| crystal | space group | case | theory | remark | result |
|---|---|---|---|---|---|
| a shorted capacitor of tetragonal (P4mm) KNbO3 (001) between TiC(001) electrodes | - | 16 cation planes thick, ending in NbO2 below and KO above, rock-salt TiC strained to fit the film, abrupt single-domain model | RPBE on r2SCAN+rVV10 geometries | not checked against measurements; the electrode is strained by up to 8.1%; sensitive to the k-mesh; carriers spilled into the film in r2SCAN+rVV10, so barriers and fields reflect a pinned band edge, not the interface | difference in average electron barrier height of the two interfaces (polarization up minus down) -0.06 eV |
| oxygen vacancy near the a-Al2O3/a-In3GaZn2O8 interface | - | distance to interface 2 = 2.8 Å, in a-In3GaZn2O8, nearest neighbors 1 × Ga, 1 × In, 1 × Zn | TASK | one site in one model; shallow levels aren't counted; includes a wider rearrangement of the stack; a lower structure may be missing | stable charge state at the VBM of amorphous In3GaZn2O8 2 e; stable charge q with the Fermi energy at the amorphous In3GaZn2O8 conduction-band edge 0.00 e |
| the reactant complex of the gas-phase reaction MoO2Br2 + Si(NH2)4 → MoO2(NHSi(NH2)3)Br + HBr | - | singlet; second reactant: a molecular model of an amino group; surface modeled: silicon nitride | ωB97X-D3(BJ) | - | entropy relative to the separated reactants at 298 K and 1 bar -186.5 J/(mol K); additional inter-reactant Mo–N bond distance 2.39 Å; MBO of the extra Mo–N bond between the two reactants 0.34; sum of Hirshfeld atomic charges Σq over the fragment from reactant 1 -0.29 e |
| W substituting for one Ru atom at a depth of 2.1 Å in Ru(0001) | - | - | RPBE on rescaled rev-vdW-DF2 geometries | the same calculation in rev-vdW-DF2 missed its lab check on pure metals | energy to replace one ruthenium atom with tungsten using the elemental solids as reservoirs -0.62 eV; segregation energy ΔE_seg referenced to a like site 4.2 Å beneath the surface (negative values favour this site) -0.43 eV |
| bare Si(100) in the p(2×2) buckled-dimer reconstruction | - | N atom (bonded to 2 C and Hf, and to Si of the surface; one of 2 alike) of intact adsorbed HfCp(NMe2)3, adsorbate coverage of 0.85 per nm² | PBEsol ΔSCF on r2SCAN+rVV10 geometries | not checked against measurements; partly dissociated, with a bond stretched by over 18% | ΔEB(N 1s) relative to N bound to one Hf and 2 C in gaseous (C5H5)Hf[N(CH3)2]3 1.71 eV |
| the aqueous cleavage of the Ge-H bond of Ge(SiH3)F2-H (a cluster model of SiGe) by HF2⁻ | - | 3 further explicit waters, etchant at 1 mol/L, associative path | r2SCAN-D4/SMD//B3LYP-D4 | this method missed its lab check; in ωB97M-V/SMD it lies below a neighboring minimum, so is no barrier from that side | Gibbs free energy of TS2 (Ge–F bond formation and 2 H transfers) relative to the separated reactants at 25 °C 40.1 kJ mol⁻¹ |
| Rh | Fm-3m | interstitial N at the coherent twin boundary on (111) | PBEsol on r2SCAN geometries | not checked against measurements | defect–fault interaction energy at the energetically preferred fault site, negative if attractive 0.064 eV; ΔE_seg (most favorable site near the fault, negative = segregation favored) 0.012 eV |
| perovskite SrTiO3 with 2 Na substituting for Sr and 1 O vacancy per 4 formula units | - | lowest-energy ordering found, stress-free Cm structure, pseudocubic setting with a ≤ b ≤ c, clamped single-domain response at 0 K | DFT-LDA | the same calculation in r2SCAN+rVV10 missed its lab check; omits the quantum motion that keeps real SrTiO3 non-polar | relative permittivity εr in the a direction from the D–E chord between ±1 MV/cm 38.5; induced dipole moment per unit volume along a at 1 MV/cm 3.32 μC/cm²; ESD at 1 MV/cm along a 1.64 J/cm³ |
| β-silicon nitride | - | P substituting for N, 3-fold Si-coordinated N site, mean distance 1.74 Å, total magnetic moment 0 μB for q = 0 and 1 μB for q = -1 | DD-r2SCAN | one charge is never the lowest (negative U) | trap level Et − Ev (0/-1) 5.82 eV; trap depth Ec − Et (0/-1) 1.13 eV |
| single Mo adatom at a close-packed Mo(110) step with Zn occupying half of the edge sites in alternation | - | - | RPBE | the same calculation in r2SCAN+rVV10 missed its lab check on metal adatoms; the adatom is metastable, as it's lower once it enters or rearranges the surface; the added element's arrangement is assumed | step-foot adsorption energy, E_ads = E(slab+atom) − E(slab) − E(atom) -5.137 eV |
| F in place of O at the 180° domain wall on (010) in polar orthorhombic (Pca21) HfO2 | - | with the tetragonal pattern kept and the polar layers in register, charge +1, defect at (0.25, 0.25, 0.25) of the non-polar parent's cell, 4-fold O site, one defect per 53 Å² of wall | r2SCAN+rVV10 | - | minimum bond length at F in the minimum-energy configuration at the domain wall 2.15 Å; q_Bader(F) at the most stable domain-wall site -0.82 e; min. F bond length (preferred domain) 2.17 Å; net Bader charge of F in the lower-energy domain -0.82 e |
| cobalt disilicide | Fm-3m | unsupported (110) film with a thickness of 0.75 nm, made, 4-atomic-layer slab, ordered H adsorption on the top side at a coverage of 5 × 10¹⁴ atoms/cm² | RPBE on rescaled r2SCAN geometries | - | DOS(EF) normalised by the number of atoms in the conductor 0.607 states/(eV atom) |
| ruthenium aluminide | Pm-3m | platinum on a ruthenium site at an antiphase domain boundary lying on (110), displacement vector 1/2[1-11], after lateral displacement from the ideal structure | RPBE on r2SCAN geometries | not checked against measurements | segregation energy at the site closest to the fault plane (negative = bound) 0.500 eV; ΔE_seg (most favorable site near the fault, negative = segregation favored) -0.017 eV |
| one Ru atom on free-standing monolayer 1H-MoS2 with three empty S columns about one ring | - | - | HSE06+rVV10 on r2SCAN+rVV10 geometries | the same calculation in r2SCAN+rVV10 missed its lab check | Eb at the lowest-energy site, relative to the free atom (positive = bound) 5.44 eV; transition-state energy for penetration relative to the free atom -4.30 eV; energy at the most stable site relative to an adatom on the pristine sheet -2.95 eV; transition-state energy of through-layer migration, adatom on the pristine layer as reference -1.81 eV |
| pristine W(110) | - | N atom (in C8H24N4Ta; bonded to 2 C and Ta, and to W of the surface; one of 3 alike) of reacted Ta(NMe2)5 (split into C8H24N4Ta (on W) and C2H6N (on W)), adsorbate coverage of 0.88 per nm² | RPBE ΔSCF on r2SCAN+rVV10 geometries | not checked against measurements; other products may be lower | N 1s core-level shift (CLS) referenced to the average of the distinct N sites bonded to 2 C and Ta in a free Ta(NMe2)5 molecule, with the adsorbate-free substrate's work function added 0.49 eV |
| SiO2 glass of ordinary density modelled by the bond-switching method | - | one triplet O2 molecule, most stable site in a single supercell, center 3.15 Å from the nearest unperturbed host atom, shortest guest–host distance d(O–O) = 3.14 Å, static | r2SCAN+rVV10 | the glass is a bond-switching model; the search can miss sites where the gas takes an electron or reacts | total Bader charge of the molecule -0.01 e; spin population on the molecule normalised to that of the free molecule 0.99; internuclear distance of the molecule's bond 1.224 Å; maximum displacement magnitude among the glass matrix atoms 0.02 Å; strain energy E_strain of the host glass 0.00 eV |
| gallium antimonide | - | H substituting for Sb, charge state -2, H relaxed off-center, resembling an interstitial–vacancy pair, free-carrier scattering neglected | HSE06 (partly with r2SCAN force constants) + T-matrix and Boltzmann transport | the same calculation in r2SCAN missed its lab check on dopants that give free carriers; the defect's scattering is probably a little low; from a small supercell, whose images affect the defect strongly; rough, as an atom is too loosely held to be harmonic | lattice contribution to the thermal conductivity at 300 K with 1 × 10¹⁷ defects per cm³ 40.1 W/m·K; kL (300 K, defect conc. 1e18 cm⁻³) 35.4 W/m·K; lattice thermal conductivity at 300 K for a defect concentration of 1 × 10¹⁹ cm⁻³ 22.5 W/m·K; phonon thermal conductivity at 300 K and a defect density of 1 × 10²⁰ cm⁻³ 9.14 W/m·K |
| gas-phase ion-pair formation e⁻ + ZrCl3(NEtMe) → ZrCl3⁻ + NEtMe⁺ (rearranged) + e⁻ | - | - | ωB97M-V//ωB97X-D3(BJ) | not checked against measurements; a ground state's spin is unsure | 0 K thermochemical threshold energy 7.60 eV |
| layered hexagonal phase of AlN with an indium cation fraction of 16.7%, constrained to stay flat | - | epitaxially strained to the (0001) plane of the wurtzite phase at +3% biaxial strain, single Al40In8N48 SQS | HSE06 on r2SCAN+rVV10 geometries | this method missed its lab check | calculated energy band gap (counting any defect levels) 3.53 eV |
| the gas-phase dissociative ionization e⁻ + GaH(PH3) → Ga(PH3) + H⁺ + 2 e⁻ | - | - | PBE0-D3(BJ)//ωB97X-D3(BJ) | not checked against measurements | 0 K thermochemical threshold energy 16.30 eV |
| ScNi | Pm-3m | orientation-averaged, single crystal, diffuse surface scattering (p = 0) | RPBE + a Boltzmann size-effect model | not checked against measurements; its bulk resistivity comes from a calculation that missed its lab check | 295 K resistivity of a square nanowire, 5 nm × 5 nm cross-section 23.8 μΩ cm; 295 K resistivity of a square nanowire, 10 nm × 10 nm cross-section 15.8 μΩ cm; 295 K resistivity of a square nanowire, 20 nm × 20 nm cross-section 11.9 μΩ cm; 295 K resistivity of a square nanowire, 50 nm × 50 nm cross-section 9.69 μΩ cm |
| polar orthorhombic (Pca21) Hf0.5Zr0.5O2 with Ce on 3.12% of the cation sites | - | stress-free, one quasi-random Zr16Hf15CeO64 cell, uniform polarization reversal with oxygen crossing the cation planes, through Pbcm | HSE06 on r2SCAN+rVV10 geometries | not checked against measurements | polarisation switching barrier 179.3 meV per formula unit |
| TaF + F⁻ channel of DEA to gaseous TaF2 | - | - | PBE0-D3(BJ)//ωB97X-D3(BJ) | not checked against measurements; a ground state's spin is unsure | 0 K thermochemical threshold energy 3.43 eV |
| initially bare wurtzite ZnO(10-10) after replacing 8.9 O per nm² by 2 F apiece | - | reaction O(surface) + 2 HF(g) → 2 F(surface) + H2O(g), 1.34 nm² surface cell | RPBE//r2SCAN+rVV10 | not checked against measurements | integral reaction energy at this coverage, averaged from zero coverage -1.08 eV; average ΔE of reaction over the coverage range from 6.0 per nm² to the present coverage -0.27 eV |
| gas-phase abstraction pathway from MoO2Br2 + CH3 to MoO2Br + CH3Br | - | - | PBE0-D3(BJ)//ωB97X-D3(BJ) | the same calculation in ωB97M-V missed its lab check on activation energies; the saddle lies below the separated products | ΔH‡ (298 K, doublet path, vs. separated reactants) 27.7 kJ mol⁻¹ |
| H_i (intralayer) in free-standing monolayer 2H-WS2 | - | - | r2SCAN+rVV10 with spin–orbit coupling | the same atoms are lower as another defect; such values missed their lab check | trap level Et − Ev (+1/0) 1.11 eV; trap depth Ec − Et (+1/0) 0.60 eV; charge-state transition energy E(+1/0) on the absolute vacuum scale -4.62 eV |
| the gas-phase dissociative electron attachment e⁻ + Ge(O)H → GeH + O⁻ | - | - | r2SCAN-D4//ωB97X-D3(BJ) | not checked against measurements | 0 K thermochemical threshold energy 3.31 eV |
| N on O's site in amorphous In-Ga-Zn oxide (In:Ga:Zn = 10:1:1) | - | at an O site originally bonded to Ga at 1.84 Å, Ga at 1.86 Å, Zn at 1.94 Å, Fermi level at the conduction band minimum, against ½N2 and ½O2 | HISS | a learned potential made the glass; not checked against measurements, and a related check on crystals missed; a single hole may be bound too weakly; one site in one model; includes a lasting rearrangement of the glass | energy required to form the defect in charge state 0 4.25 eV |
| gas-phase dissociative ionization e⁻ + GeH3(SMe) → GeH3 + SMe⁺ + 2 e⁻ | - | - | CCSD(T)//ωB97X-D3(BJ) | not checked against measurements | 0 K thermochemical threshold energy 12.37 eV |
| a-InGaZnO4 at a low density of 5.53 g/cm³ | - | O atom (bonded to 2 Ga and 1 Zn; 3.51 Å from the defect) at an O vacancy (charge 0; the missing O was bonded to 2 Ga and 2 Zn; nearest metals Ga at 1.2 Å, Zn at 1.8 Å, Zn at 1.9 Å, Ga at 2.6 Å and Ga at 2.9 Å) | HSE06 on r2SCAN geometries | such values missed their lab check; a learned potential made the glass | ¹⁷O QCC (C_Q) 5.08 MHz |
| gaseous SiCpH⁻ | - | doublet, rearranged, anion of: (cyclopentadienyl)hydridosilicon | ωB97X-D3(BJ) | - | shortest Si–C interatomic distance 2.075 Å; shortest Si–H interatomic distance 1.550 Å |
| the reaction CCHCHCHCO* + O* → CCHCCHCO* + OH* on Co(0001) | - | - | harmonic transition-state theory on RPBE//rev-vdW-DF2 | - | log10 of the forward rate constant in s⁻¹ at 200 °C, per site at unit coverages -0.6; log10 of the forward rate constant in s⁻¹ at 300 °C, per site at unit coverages 1.8; log10 of the forward rate constant in s⁻¹ at 400 °C, per site at unit coverages 3.6; log10 of the backward rate constant in site⁻¹ s⁻¹ at 300 °C and unit coverages 4.6 |